When the etch step (*O)SiF3 + H2O(g) → *OH + SiF3(OH)(g) (H2O breaking the last Si-O back bond; once the site has reacted with 1 HF) on a-SiO₂ (4.1 F/nm²) (at the Si that starts bonded to F at 1.56, F at 1.57, F at 1.57 and O at 1.61 Å, whose 1.61 Å bond breaks, 1.45 nm² cell) is calculated with HSE06-D3(BJ)//r2SCAN+rVV10 (remark: not checked against measurements; one patch of a glass that a learned potential made; one site of one small amorphous model; the surface is metastable, as it has a lower form), the binding energy of the reactant to the surface (negative if bound) is -0.26 eV, the energy of the separated products relative to the separated reactants is 0.12 eV, the ΔE on going from isolated reactants to isolated products at the preferred site among those tested is 0.08 eV, the ΔE_rxn from isolated reactants to adsorbed products (before desorption) is -0.54 eV and the energy required to desorb the volatile reaction product is 0.66 eV.

We ran ωB97M-V//r2SCAN+rVV10 on the reaction Si3H8(g) + H* → Si2H5* + SiH4(g) (exchange with a surface group; the molecule's Si atom gives one of its own H atoms to the leaving group, and takes the surface's) at a surface Si atom that is rebonded to a step on H/Si(001)-(2×1) with rebonded SB-type steps (4.73 nm² cell) (remark: not checked against measurements) and found that its binding energy before reaction (negative if bound) is -0.59 eV, its overall reaction energy, from separated reactants to separated products is -0.48 eV, its energy of reaction from isolated reactants to adsorbed products, before any product desorbs is -0.81 eV and its energy needed to release the adsorbed product into the gas phase is 0.33 eV.

We ran rev-vdW-DF2//r2SCAN+rVV10 on the reaction N-BCl2* + NH3 → N-BCl(NH2)* + HCl (co-reactant's ligand exchange; following N-H* + BCl3 → N-BCl2* + HCl; the grafted B is bonded to one NH of the surface) on β-Si3N4(0001) with 6.0 NH2 and 6.0 NH per nm² (1.50 nm² cell) (remark: not checked against measurements) and found that its binding energy before reaction (negative if bound) is -0.81 eV, its overall reaction energy, from separated reactants to separated products is -0.04 eV, its energy of reaction from isolated reactants to adsorbed products, before any product desorbs is -1.13 eV and its energy needed to release the adsorbed product into the gas phase is 1.09 eV.

We ran RPBE//r2SCAN+rVV10 on the reaction N2H4 → NHNH2* + H* (dissociative adsorption) on clean Rh(111) (0.99 nm² cell) (remark: not checked against measurements; its electronic state is in doubt; r2SCAN+rVV10's magnetism here may be an artefact) and found that its binding energy before reaction (negative if bound) is -0.58 eV, its product energy referenced to the separated reactants is -0.48 eV and its energy of reaction from isolated reactants to product, at the best site identified is -0.83 eV.

When the reaction SiH2(g) + Cl* → SiH2Cl* (insertion in a surface bond) at a surface Ge atom on Cl/Ge(110) (1.36 nm² cell) is calculated with RPBE//r2SCAN+rVV10 (remark: not checked against measurements; a structure isn't fully relaxed; includes the strain of a crowded layer), the binding energy before reaction (negative if bound) is -0.07 eV and the product energy referenced to the separated reactants is -2.76 eV.

We ran HSE06-D3(BJ)//r2SCAN+rVV10 on the reaction Ge2H6(g) → GeH3* + GeH3* (dissociative adsorption) at neighbouring atoms of two dimers in one row (bare Ge and bare Ge) on otherwise H-terminated Si(001)-(2×1) (2.36 nm² cell) (remark: not checked against measurements) and found that its binding energy before reaction (negative if bound) is -0.68 eV and its product energy referenced to the separated reactants is -2.68 eV.

We ran HSE06-D3(BJ)//r2SCAN+rVV10 on the reaction H(g) + F* → HF(g) (abstraction by a radical) at a surface C atom on otherwise H-passivated 4H-SiC (0001̄) surface (a neighbouring C bears H, 0.98 nm² cell) (remark: not checked against measurements) and found that its initial-state adsorption energy ΔE_ads (negative if energetically favourable) is -0.03 eV, its energy of the separated products relative to the separated reactants is -1.62 eV, its E(adsorbed products before desorption) − E(separated reactants) is -2.04 eV and its energy change on desorption of the product molecule (adsorbed → gas) is 0.41 eV.

We ran HSE06-D3(BJ)//r2SCAN+rVV10 on the etch step *Hf + *OH + HBr(g) → *Hf-Br + H2O(g) (HBr turning OH into H2O; once the site has reacted with 1 HBr) on clean m-HfO₂(1̄11) (1.31 nm² cell) (remark: not checked against measurements) and found that its initial-state adsorption energy E_ads (negative values indicate binding) is -0.54 eV and its energy of reaction from the isolated reactants to the adsorbed products, without desorption is -0.99 eV.